{"formula": "Ni3AgY2Ge4", "sg": "C222", "case": "Al-for-Ge substitution (Al_{Ge}) (site 2 of 3), on 1 of 12 sublattice sites", "xc": "HSEsol", "density of states within about 0.4 eV of the Fermi energy [states/eV per atom]": 0.342}
{"formula": "FeVTa6 (100)", "sg": "I4/mmm", "case": "6.7 Å thick film", "xc": "GAM", "remark": "doubtful: it includes the strain energy of another functional's geometry", "γ_surf [J m⁻²]": 3.14}
{"formula": "RuPd5GeSi2", "sg": "Amm2", "case": "neutral Si vacancy, 36-atom cell, from the pure elements", "xc": "DFT-r2SCAN", "energy of formation [eV]": 2.52}
{"formula": "OsCsNO3 (010)", "sg": "Pnma", "case": "10.9 Å thick film", "xc": "DFT-PBEsol", "γ_surf [J m⁻²]": 0.11}